* CO adsorbed on Si(111), with one Cl on each top Si atom, coverage 0.87 per nm², intact: r2SCAN+rVV10 surface deformation energy 0.00 eV, ΔE_def of the adsorbate 0.00 eV, adsorbate-surface interaction energy relative to the deformed fragments -0.09 eV, nonlocal dispersion contribution to the adsorption energy -0.06 eV, zero-point energy change upon adsorption (ΔZPE) 0.01 eV, maximum harmonic frequency of the adsorbate 2191 cm-1
* H2S/monoclinic ZrO2(-111) adsorption system, bare surface, coverage 0.75 per nm², intact: r2SCAN+rVV10 (remark: at best metastable, as a reacted form is lower in r2SCAN+rVV10) surface deformation energy 0.15 eV, ΔE_def of the adsorbate 0.03 eV, adsorbate-surface interaction energy relative to the deformed fragments -1.02 eV, nonlocal dispersion contribution to the adsorption energy -0.19 eV, zero-point energy change upon adsorption (ΔZPE) 0.08 eV, maximum harmonic frequency of the adsorbate 2672 cm-1
* HfI4 adsorbed on hydroxylated α-cristobalite SiO2(101) with 4.9 single Si–OH groups per nm², coverage 0.61 per nm², intact: r2SCAN+rVV10 surface deformation energy 0.32 eV, ΔE_def of the adsorbate 0.47 eV, adsorbate-surface interaction energy relative to the deformed fragments -1.84 eV, nonlocal dispersion contribution to the adsorption energy -0.45 eV, zero-point energy change upon adsorption (ΔZPE) 0.01 eV, maximum harmonic frequency of the adsorbate 205 cm-1
* TiCl4 on an otherwise clean Rh(111) surface, coverage 1.01 per nm², intact: r2SCAN+rVV10 surface deformation energy 0.23 eV, ΔE_def of the adsorbate 3.28 eV, adsorbate-surface interaction energy relative to the deformed fragments -6.52 eV, nonlocal dispersion contribution to the adsorption energy -0.84 eV, zero-point energy change upon adsorption (ΔZPE) 0.00 eV, maximum harmonic frequency of the adsorbate 346 cm-1
* AlMe3 adsorbed on bare α-Al2O3(1-102), coverage 0.82 per nm², intact: r2SCAN+rVV10 surface deformation energy 0.73 eV, ΔE_def of the adsorbate 1.25 eV, adsorbate-surface interaction energy relative to the deformed fragments -4.63 eV, nonlocal dispersion contribution to the adsorption energy -0.45 eV
* TiCl4/monoclinic HfO2(001) adsorption system, bare surface, coverage 0.95 per nm², intact: r2SCAN+rVV10 (remark: the surface is metastable, as it has a lower form; at best metastable, as a reacted form is lower in r2SCAN+rVV10) surface deformation energy 1.88 eV, ΔE_def of the adsorbate 2.17 eV, adsorbate-surface interaction energy relative to the deformed fragments -7.06 eV, nonlocal dispersion contribution to the adsorption energy -0.64 eV, zero-point energy change upon adsorption (ΔZPE) 0.04 eV, maximum harmonic frequency of the adsorbate 793 cm-1
* TiCl4 on a Ge(100)-(2×1) slab whose dimers each hold one OH and one H, with all OH on the same side of the row, coverage 0.78 per nm², intact: r2SCAN+rVV10 surface deformation energy 0.21 eV, ΔE_def of the adsorbate 0.67 eV, adsorbate-surface interaction energy relative to the deformed fragments -2.08 eV, nonlocal dispersion contribution to the adsorption energy -0.42 eV, zero-point energy change upon adsorption (ΔZPE) 0.02 eV, maximum harmonic frequency of the adsorbate 457 cm-1
* H2S adsorbed on β-Si3N4(10-10) with 4.5 NH2 and 4.5 NH per nm², coverage 0.76 per nm², intact: r2SCAN+rVV10 surface deformation energy 0.10 eV, ΔE_def of the adsorbate 0.01 eV, adsorbate-surface interaction energy relative to the deformed fragments -0.55 eV, nonlocal dispersion contribution to the adsorption energy -0.17 eV, zero-point energy change upon adsorption (ΔZPE) 0.06 eV, maximum harmonic frequency of the adsorbate 2623 cm-1
* SiH2Cl2 adsorbate on a bare β-Ga2O3(010) slab, coverage 0.73 per nm², intact: r2SCAN+rVV10 (remark: the surface is metastable, as it has a lower form; at best metastable, as a reacted form is lower in r2SCAN+rVV10) surface deformation energy 1.71 eV, ΔE_def of the adsorbate 2.98 eV, adsorbate-surface interaction energy relative to the deformed fragments -6.83 eV, nonlocal dispersion contribution to the adsorption energy -0.41 eV, zero-point energy change upon adsorption (ΔZPE) 0.06 eV, maximum harmonic frequency of the adsorbate 2326 cm-1
* AlMe2Cl adsorbed on bare Ru(10-10), coverage 1.09 per nm², intact: r2SCAN+rVV10 (remark: at best metastable, as a reacted form is lower in r2SCAN+rVV10) surface deformation energy 0.21 eV, ΔE_def of the adsorbate 1.99 eV, adsorbate-surface interaction energy relative to the deformed fragments -5.28 eV, nonlocal dispersion contribution to the adsorption energy -0.62 eV
* AlMe2Cl adsorbed on a free monolayer of MoS2, coverage 0.72 per nm², intact: r2SCAN+rVV10 surface deformation energy 0.01 eV, ΔE_def of the adsorbate 0.15 eV, adsorbate-surface interaction energy relative to the deformed fragments -0.73 eV, nonlocal dispersion contribution to the adsorption energy -0.35 eV
* dicobalt hexacarbonyl tert-butylacetylene adsorbed on bare anatase TiO2(101), coverage 0.52 per nm², intact: r2SCAN+rVV10 surface deformation energy 0.07 eV, ΔE_def of the adsorbate 0.21 eV, adsorbate-surface interaction energy relative to the deformed fragments -1.54 eV, nonlocal dispersion contribution to the adsorption energy -0.81 eV
* SiH2(NHtBu)2 adsorbed on TiN(111), with a full layer of NH in the places of the next N, coverage 0.68 per nm², intact: r2SCAN+rVV10 (remark: an idealized termination) surface deformation energy 0.04 eV, ΔE_def of the adsorbate 0.09 eV, adsorbate-surface interaction energy relative to the deformed fragments -0.99 eV, nonlocal dispersion contribution to the adsorption energy -0.68 eV
* MeCpH adsorbed on bare Cu(111), coverage 1.14 per nm², intact: r2SCAN+rVV10 surface deformation energy 0.12 eV, ΔE_def of the adsorbate 0.25 eV, adsorbate-surface interaction energy relative to the deformed fragments -1.34 eV, nonlocal dispersion contribution to the adsorption energy -0.56 eV
* aniline adsorbed on fluorinated bixbyite Y2O3(111), with 3.1 bridging F per nm², coverage 0.52 per nm², intact: r2SCAN+rVV10 surface deformation energy 0.17 eV, ΔE_def of the adsorbate 0.02 eV, adsorbate-surface interaction energy relative to the deformed fragments -1.97 eV, nonlocal dispersion contribution to the adsorption energy -0.48 eV
* ethanol adsorbed on clean Mo(110), coverage 0.89 per nm², intact: r2SCAN+rVV10 surface deformation energy 0.09 eV, ΔE_def of the adsorbate 0.07 eV, adsorbate-surface interaction energy relative to the deformed fragments -1.25 eV, nonlocal dispersion contribution to the adsorption energy -0.31 eV